crystal  system  method  remark  result
regular silicon-silicon bond near the interface of SiO2 on Si0.5Ge0.5(001) biaxially strained to match silicon  1.6 Å into the Si0.5Ge0.5 from interface 1, total charge 0, reaction: Si-Si + HF → Si-F + H-Si  DFT-HSE06  one path at one site in one model; not checked against measurements  EIS − E(site⁰) − E(HF, gas) -0.16 eV; ΔETS vs. neutral site + HF(g) 1.90 eV
regular Si–O bond near the interface between amorphous SiO2 and amorphous HfO2 on top of it  1.3 Å into the amorphous SiO2 from interface 1, total charge 0, reaction: Si-O + HF → Si-F + H-O  HISS  one path at one site in one model; an end point may not be fully relaxed; the path dips below its start; not checked against measurements  EIS − E(site⁰) − E(HF, gas) 0.09 eV
O vacancy near the interface of HfO2/SiO2 on the (001) surface of Si  0.7 Å into the amorphous SiO2 from interface 1, the upper (001) face of Si against SiO2, total charge 0, reaction: Si-Si + HF → Si-F + H-Si  HISS  one path at one site in one model; an end point may not be fully relaxed; the path dips below its start; the reactants have a lower arrangement; not checked against measurements  EIS − E(site⁰) − E(HF, gas) -0.11 eV
regular Hf–O bond near the interface between amorphous In2O3 and amorphous HfO2 on top of it  2.0 Å into the amorphous HfO2 from interface 1, total charge 0, reaction: among the atoms of Hf-O + HF, a step that breaks In-O, In-O, In-O, In-O, In-O, Hf-O, Hf-O, Hf-F, Hf-O, Hf-O and Hf-F and forms In-O, In-O, In-O, In-O, Hf-O, Hf-O, Hf-F, Hf-F, Hf-O and Hf-O  RPBE  one path at one site in one model; may include a change elsewhere in the stack; not checked against measurements  EIS − E(site⁰) − E(HF, gas) 0.10 eV; relative energy of the final state (zero: separated neutral site and HF gas molecule) 0.51 eV
regular In–O bond near the interface between amorphous InGaZnO4 and amorphous SiO2 on top of it  1.8 Å into the amorphous InGaZnO4 from interface 1, total charge 0, reaction: among the atoms of In-O + HF, a step that breaks In-O, In-O, Zn-O, Zn-F, Zn-O and O-H and forms In-O, In-F, Zn-O, Zn-O and O-H  r2SCAN+rVV10  one path at one site in one model; may include a change elsewhere in the stack; not checked against measurements  EIS − E(site⁰) − E(HF, gas) -0.51 eV; relative energy of the final state (zero: separated neutral site and HF gas molecule) -0.55 eV
a regular Si-N bond near the interface of nitrided SiO2 on Si(001)  1.5 Å into the amorphous SiO2 from interface 1, total charge 0, reaction: Si-N + HF → Si-F + H-N  DFT-HSE06  one path at one site in one model; may include a change elsewhere in the stack; not checked against measurements  EIS − E(site⁰) − E(HF, gas) 0.41 eV; relative energy of the final state (zero: separated neutral site and HF gas molecule) -0.25 eV
a regular In-O bond near the interface of amorphous Al2O3 on amorphous InGaZn4O7  2.0 Å into the amorphous InGaZn4O7 from interface 2, total charge 0, reaction: among the atoms of In-O + HF, a step that breaks In-O, Zn-F, Zn-O, Zn-O, O-H and Al-O and forms In-F, Zn-O, Zn-O, Zn-F, O-Al, Al-O and O-H  HISS  one path at one site in one model; not checked against measurements  EIS − E(site⁰) − E(HF, gas) -0.11 eV; relative energy of the final state (zero: separated neutral site and HF gas molecule) -0.91 eV
regular Ga–O bond near the interface between amorphous InGaZnO4 and amorphous Al2O3 on top of it  2.3 Å into the amorphous InGaZnO4 from interface 1, total charge 0, reaction: among the atoms of Ga-O + HF, a step that breaks Ga-O and O-H and forms O-H  DFT-HSE06  one path at one site in one model; not checked against measurements  EIS − E(site⁰) − E(HF, gas) 0.03 eV; relative energy of the final state (zero: separated neutral site and HF gas molecule) -0.20 eV
regular Zn–O bond near the interface between amorphous InGaZn4O7 and amorphous HfO2 on top of it  1.9 Å into the amorphous InGaZn4O7 from interface 2, total charge 0, reaction: among the atoms of Zn-O + HF, a step that breaks Zn-O, Zn-F, O-Hf, Hf-O and O-H and forms Zn-F, O-Hf, O-H and Hf-O  DFT-HSE06  one path at one site in one model; may include a change elsewhere in the stack; not checked against measurements  EIS − E(site⁰) − E(HF, gas) -0.95 eV; relative energy of the final state (zero: separated neutral site and HF gas molecule) -0.56 eV
regular Al–O bond near the interface between amorphous Al2O3 and amorphous ZrO2 on top of it  1.0 Å into the amorphous Al2O3 from interface 1, total charge 0, reaction: among the atoms of Al-O + HF, a step that breaks Zr-F, Zr-F, O-Al, O-H and Al-O and forms O-H, Al-F and Al-F  HISS  one path at one site in one model; an end point may not be fully relaxed; not checked against measurements  EIS − E(site⁰) − E(HF, gas) -0.21 eV; relative energy of the final state (zero: separated neutral site and HF gas molecule) -0.48 eV
regular Al–O bond near the interface between amorphous In3GaZn2O8 and amorphous Al2O3 on top of it  0.0 Å into the amorphous Al2O3 from interface 1, total charge 0, reaction: among the atoms of Al-O + HF, a step that breaks Zn-O, Zn-O, O-H, O-Al and Al-O and forms Ga-O, Zn-O, Zn-O, Zn-O, O-H and Al-O  DFT-HSE06  one path at one site in one model; may include a change elsewhere in the stack; not checked against measurements  EIS − E(site⁰) − E(HF, gas) 0.10 eV; relative energy of the final state (zero: separated neutral site and HF gas molecule) -0.10 eV
a regular Zn-O bond near the interface of amorphous HfO2 on amorphous InGaZnO4  0.4 Å into the amorphous HfO2 from interface 1, total charge 0, reaction: among the atoms of Zn-O + HF, a step that breaks Ga-O, Ga-O, Zn-O, Zn-O, O-H, Hf-O and Hf-O and forms Zn-O, O-H and Hf-O  DFT-r2SCAN  one path at one site in one model; not checked against measurements  EIS − E(site⁰) − E(HF, gas) -1.30 eV; relative energy of the final state (zero: separated neutral site and HF gas molecule) -1.46 eV
near-interfacial V_O in Si0.75Ge0.25(001)/SiO2/HfO2 (Si0.75Ge0.25 pseudomorphic to Si)  0.3 Å into the Si0.75Ge0.25 from interface 1, the upper (001) face of Si0.75Ge0.25 against SiO2, total charge 0, reaction: Si-Si + HF → Si-F + H-Si  r2SCAN+rVV10  one path at one site in one model; not checked against measurements  EIS − E(site⁰) − E(HF, gas) -0.07 eV; ΔETS vs. neutral site + HF(g) 1.09 eV; relative energy of the final state (zero: separated neutral site and HF gas molecule) -0.58 eV
regular Al-O bond near the interface of Al2O3 on As-terminated In0.5Ga0.5As(001)  1.0 Å into the amorphous Al2O3 from interface 1, the upper As-terminated (001) face of In0.5Ga0.5As against Al2O3, total charge 0, reaction: Al-O + HF → Al-F + H-O  DFT-r2SCAN  one path at one site in one model; the bonds that change differ from those named; not checked against measurements  EIS − E(site⁰) − E(HF, gas) -0.28 eV; ΔETS vs. neutral site + HF(g) 0.82 eV; relative energy of the final state (zero: separated neutral site and HF gas molecule) -0.01 eV
regular Si-N bond near the interface of Si2N2O on Si(001)  2.2 Å into the amorphous Si2N2O from interface 1, total charge 0, reaction: Si-N + HF → Si-F + H-N  DFT-r2SCAN  one path at one site in one model; the bonds that change differ from those named; may include a change elsewhere in the stack; not checked against measurements  EIS − E(site⁰) − E(HF, gas) 0.78 eV; relative energy of the final state (zero: separated neutral site and HF gas molecule) -1.05 eV
a regular Al-O bond near the interface of Al2O3 on Ga-terminated GaAs(001)  1.2 Å into the amorphous Al2O3 from interface 1, the upper cation-terminated (001) face of GaAs against Al2O3, total charge 0, reaction: Al-O + HF → Al-F + H-O  r2SCAN+rVV10  one path at one site in one model; the bonds that change differ from those named; may include a change elsewhere in the stack; the start is hardly a minimum; not checked against measurements  EIS − E(site⁰) − E(HF, gas) 0.42 eV
regular Si-O bond near the interface of SiO2 on the polar faces of GaN  1.3 Å into the amorphous SiO2 from interface 1, the Ga face, (0001), of GaN against SiO2, total charge 0, reaction: Si-O + HF → Si-F + H-O  RPBE  one path at one site in one model; not checked against measurements  EIS − E(site⁰) − E(HF, gas) -0.20 eV; ΔETS vs. neutral site + HF(g) 1.80 eV; relative energy of the final state (zero: separated neutral site and HF gas molecule) -0.39 eV
regular Si-O bond near the interface of orthorhombic Hf0.5Zr0.5O2(100) on amorphous SiO2  0.6 Å into the amorphous SiO2 from interface 1, total charge 0, reaction: among the atoms of Si-O + HF, a step that breaks Hf-O, Hf-O, Si-O, Si-F and O-H and forms Hf-O, Hf-O, Si-F, Si-O and O-H  DFT-HSE06  one path at one site in one model; may include a change elsewhere in the stack; not checked against measurements  EIS − E(site⁰) − E(HF, gas) -0.88 eV; relative energy of the final state (zero: separated neutral site and HF gas molecule) 1.07 eV
regular silicon-silicon bond near the interface of SiO2 on Si0.75Ge0.25(001) biaxially strained to match silicon  1.6 Å into the Si0.75Ge0.25 from interface 1, total charge 0, reaction: Si-Si + HF → Si-F + H-Si  r2SCAN+rVV10  one path at one site in one model; not checked against measurements  EIS − E(site⁰) − E(HF, gas) -0.49 eV; ΔETS vs. neutral site + HF(g) 1.45 eV